DFT results

Calculations on AgAsSe2 (C2/c) with r2SCAN+rVV10 yield a modulus of elasticity in shear of 12 GPa and an E-modulus of 32 GPa. With r2SCAN+rVV10, we obtain for NaIn5Se4S4 (F-43m) a modulus of elasticity in shear of 13 GPa and an E-modulus of 35 GPa. With r2SCAN, we obtain for the (001) surface of Ta6B4C5 (C2/m) a surface energy γ of 1.44 J m⁻². With r2SCAN+rVV10, we obtain for Sr3TaF11 (P21/c) a density of 5.21 g/cm³, a signed distance to the hull of all other phases (positive above) of 22 meV atom⁻¹ and a cohesive energy of 5.58 eV/atom.